Hg₅CdSe₂Te₄ (space group No. 8), external pressure of 1 GPa by HSE06 → volume per atom 32.6 Å^3/atom
Cs₃SO₄F (space group No. 215) by HSE06 → E_f -2.14 eV/atom
ordered Ge₀.₅Sn₀.₅S₁.₅Te₀.₅ (space group No. 156), -1.5% equibiaxial strain in (0001), other strain components zero by r2SCAN+D3(BJ) → average nearest-neighbour interatomic distance 2.558 Å, d_min(Sn–first shell) 2.539 Å, longest Sn bond length in the first coordination shell 2.539 Å
Hf3PbO8 (space group Immm), -2% biaxial strain in the (001) plane by PBEsol → static dielectric constant 24.9
Ta4AlGe (space group I422) by r2SCAN → ρλ along the c-axis 8.891 10⁻¹⁶ Ω m²
GaPS₂Se₂ (space group No. 5) by PBEsol → polycrystalline transverse sound velocity 2.016 km/s, θD from the mean sound velocity 231.1 K
rubidium barium antimonide RbBaSb (space group No. 194) by LDA → bulk modulus K 26 GPa
SnGeP2 (space group I-42d) by r2SCAN → frequency of the lowest Γ-point optical mode (negative values denote imaginary frequencies) 62.24 cm⁻¹
lithium copper gallium selenide LiCuGa₂Se₄ (space group No. 121), uniaxial [100] strain of +0.5% by r2SCAN → calculated band-gap energy 0.87 eV
ordered Mg₀.₅Cd₀.₅S (space group No. 122) by AK13 → calculated min. direct gap 4.080 eV
AlLaPAs (space group No. 8) by HSE06 → volume per atom 26.1 Å^3/atom
Ruddlesden-Popper SnBa₂O₄ (space group No. 139), +3% shear, axes [001] and [100] by HSE06 → calculated min. direct gap 4.802 eV, strain energy 2.116 meV/atom, τ 1.382 GPa